{"compound": "SiH4 on (CH3)3CN-precovered Mo(110) (1.7 (CH3)3CN/nm²)", "system": "1.75 nm² cell", "method": "rev-vdW-DF2", "remark": "an adsorbed state may be short-lived; it may split as it lands", "closest Si(ads)–Mo(surf) contact [angstrom]": 2.51, "closest H(ads)–Mo(surf) contact [angstrom]": 1.82, "maximum Si–H bond distance in the adsorbate [angstrom]": 1.76}